ωB97X-D3(BJ) gives the abstraction reaction SnCl2 + GeH3 → SnCl + GeH3Cl in the gas phase a reaction entropy at 298 K and 1 bar of -17.3 J/(mol K) and a zero-point contribution to the reaction enthalpy of 9.0 kJ/mol.